With DFT (PBEsol), we obtain for a (0001)-oriented alpha-quartz silicon dioxide surface (P3₂21) (7.3 Å thin film) a conduction band minimum below the vacuum level of 4.9 eV. Measurements on SiO2 (amorphous) find an electron affinity of 0.9 eV (300 K, approximate). Calculations on a (100)-oriented ZrTiN surface (Pmn2₁) (7.9 Å thin film) with DFT (PBE) yield a density of states within about 0.2 eV of the Fermi energy of 0.866 states/eV per atom. With DFT (PBE), we obtain for a (001)-oriented B1 yttrium monosulfide surface (8.3 Å thin film) a density of states within about 0.2 eV of the Fermi energy of 0.343 states/eV per atom. Calculations on a (100)-oriented Ti₃Ta₂NbC₆ surface (C2/m) (4.7 Å thin film) with DFT (PBEsol) (remark: doubtful: it includes the strain energy of another functional's geometry) yield a surface formation energy of 3.9 J/m². Calculations on BiSbSTe₂ (R3m) with PBE+D3(BJ) yield an a-axis lattice constant of 4.211 angstrom and a lattice parameter c of 28.84 angstrom. Calculations on a sheet of MoSeS (Pm) (2 layers) with PET-MAD-S 1.6+D3(BJ) (machine-learned potential) yield a cleavage energy of 0.5 J/m². Calculations on Au substituting for Co (next to 6 Co and 6 Cu) in Co2CuAg (P-6m2) (25% Au) with DFT (PBEsol) (remark: doubtful) yield a total spin magnetic moment of the cell of 4.885 μB. With r2SCAN+D3(BJ)-ATM, we obtain for a N-for-O substitution (3-fold site) in zirconium oxide (Pca2₁) (substituted fraction x = 1/16) (remark: doubtful: it includes the strain energy of another functional's geometry) a substitutional energy of 5.3 eV. Calculations on a (11-20)-oriented Mg₄CdS₅ surface (R3m) (4.1 Å thin film) with revTPSS (remark: doubtful: it includes the strain energy of another functional's geometry) yield a surface formation energy of 0.5 J/m². Calculations on SnSi3O8 (C2/m) with DFT (PBEsol) yield a theoretical energy band gap of 3.3 eV. With HSE06@PBE, we obtain for the neutral O self-interstitial in HZO (Pc) (24-atom supercell) a theoretical widest DOS gap near the Fermi level E_F of 5.556 eV and a theoretical ε(lowest unoccupied) − ε(highest occupied) of 5.556 eV. Calculations on the (100) surface of Fe2Co (Fmmm) (5.6 Å film) with SevenNet-0 (machine-learned potential) yield a surface formation energy of 2.1 J/m².